Computed values

FeCoNi$_{14}$ (space group Amm2) was studied in MACE-MPA-0 (machine-learned potential) (remark: without LO-TO splitting), where its highest Γ-point phonon frequency equals 281 1/cm.
YPd$_{2}$Al$_{3}$ (space group P6/mmm) was studied in PET-OMat-S (machine-learned potential) (remark: without LO-TO splitting), where its highest Γ-point phonon frequency equals 437 1/cm.
Within MACE-MPA-0+D3(BJ) (machine-learned potential), C$_{4}$O$_{2}$Se$_{4}$ (space group P2$_{1}$/c) (remark: doubtful: it relaxed to a cell whose proportions differ from the given one's by over 8%; without LO-TO splitting) is found to have a highest Γ-point phonon frequency of 1549 1/cm.
Within PET-MAD-S 1.6 (machine-learned potential), RbPbRhF6 (space group F-43m) (remark: without LO-TO splitting) is found to have a highest Γ-point phonon frequency of 536 1/cm.